InAlSb2 [R3m], (11-20) surface, 6.7 Å film / DFT (PBE) / ionization energy: 4.73 eV
monoclinic HfNb3Ti2C6(100) surface [C2/m], 13.3 Å thick layer / AM05 / calculated band gap: 0.00 eV
monoclinic PtCu2(100) surface [C2/m], 4.0 Å thick layer / MEAM (force field) / surface energy: 1.99 J/m2
HfTiO4 [C2/m], (001) surface, 12.9 Å film / DFT (PBEsol) / electron affinity: 3.59 eV
monoclinic Ta3SeS3 [Cm] / DFT (PBE) / density of states within about 0.4 eV of the Fermi level: 0.443 states/eV per atom
matlockite-type BaFCl [P4/nmm], sulfur atom occupying a chlorine lattice site (SCl), 1 out of 8 / DFT (PBE) / net spin moment of the cell: 0.999 μB / largest spin moment on one atom: 0.496 μB
cubic lanthanum(III) hydride / DFT (r2SCAN) / volume: 10.8 Å³/atom
trigonal ordered NbSe1.5Te0.5 [P3m1], neutral tellurium antisite on the selenium site (TeSe) (site 2 of 3), referenced to the elemental phases, 24 atoms per supercell, biaxial ε∥ = +1% in (0001) / PET-OMAD-S (machine-learned potential) (remark: doubtful: it includes the strain energy of another functional's geometry) / defect formation energy: 0.73 eV
tetragonal V2CN [P4/mmm], phosphorus atom occupying a carbon lattice site (P_{C}), 1 out of 8 / PET-MAD-S 1.6 (machine-learned potential) / substitution energy: 1.40 eV
cubic Sc3TiN4 [Pm-3m], neutral titanium vacancy (VTi), 32-atom simulation cell / DFT (PBEsol) (remark: doubtful: the average over energy may be far from the value at the Fermi level itself, and can even change the other way) / density of states within about 0.4 eV of the Fermi level: 0.033 states/eV per atom
trigonal NaLiBa2Pd2H6 [P-3m1] / DFT (PBEsol) (remark: doubtful: it includes the strain energy of another functional's geometry) / energy of mixing from NaBaPdH3 and LiBaPdH3 in the P63/mmc structure: -0.105 meV/atom
monoclinic CdMnCl4 [P2/m], two-dimensional structure, 2L / rev-vdW-DF2 / mean distance to the nearest neighbour: 2.558 Å / height between the outermost atoms: 8.754 Å / mean spacing of the layers: 5.867 Å